DFT-HSE06 predicts that orthorhombic AlSbO<sub>3</sub> in Pcca, orthorhombic has a calculated least direct gap of 3.12 eV, a calculated band gap with spin-orbit coupling of 3.11 eV, a density of 5.11 g/cm³ and an energy above competing phases of 113 meV/atom.
r²SCAN+rVV10 gives hexagonal Cs<sub>6</sub>Hg<sub>4</sub>Cd in P6<sub>3</sub>mc, hexagonal a net moment of 0.00 μB/atom.
r²SCAN+rVV10 gives orthorhombic Al<sub>2</sub>SiTe (120) in Pna2<sub>1</sub>, orthorhombic a surface energy of 0.75 J/m2.
DFT-HSE06 predicts that orthorhombic Cu<sub>2</sub>SiO<sub>3</sub> in Cmc2<sub>1</sub>, orthorhombic has a least vertical distance from the electrons' band to the next, near its edge, in HSE06, up to 5 eV of 2.16 eV.
r²SCAN+U predicts that monoclinic Ba<sub>4</sub>Au<sub>2</sub>O<sub>7</sub> in P2<sub>1</sub>/c, monoclinic has a density of 7.68 g/cm³ and an energy above competing phases of 8 meV/atom.
DFT-HSE06 gives rock-salt GaN in Fm-3m a calculated band gap of 1.94 eV. In experiments on GaN (P63mc), the band gap is 3.4 eV (bulk).
DFT-r2SCAN gives AlSiCN in Pca21 (temperature: 300) a lattice thermal conductivity in its best direction at 300 K by the Boltzmann equation in r2SCAN of 250.04 W/(m K), a mean lattice thermal conductivity with one isotope of each element at 300 K by the Boltzmann equation in r2SCAN of 244.88 W/(m K), a share of the heat-carrying phonons' scattering that is by four-phonon collisions at 300 K by the Boltzmann equation in r2SCAN of 1.4 %, a free path beyond which half of the heat is carried at 300 K by the Boltzmann equation in r2SCAN of 469.6 nm, a lattice thermal conductivity along a at 300 K by the Boltzmann equation in r2SCAN of 250.04 W/(m K) and a lattice thermal conductivity along b at 300 K by the Boltzmann equation in r2SCAN of 234.12 W/(m K).
DFT-r2SCAN gives cotunnite-type barium dihydride a lattice thermal conductivity in its best direction at 300 K by the Boltzmann equation in r2SCAN of 5.78 W/(m K).
DFT-r2SCAN gives Sr₂ScRuO₆ (strontium scandium ruthenium oxide) in C2/m an energy of formation of -2.77 eV/atom.
DFT-r2SCAN predicts that the Ag₂HgGeO₄ (100) surface in Fmm2 has an ionization energy of 6.21 eV.
DFT-r2SCAN predicts that tetragonal HfNi<sub>2</sub>Si<sub>3</sub> (118) in I4/mmm, tetragonal (no spin) has a surface energy of 2.11 J/m2.
DFT-r2SCAN gives K2Ta15O32 in R-3 a largest atomic moment of 0.06 μB, a magnetisation of 0.02 T, a size of the spin polarisation at Fermi level of 99 % and a lead of parallel spins over the best other order of 9 meV per magnetic atom.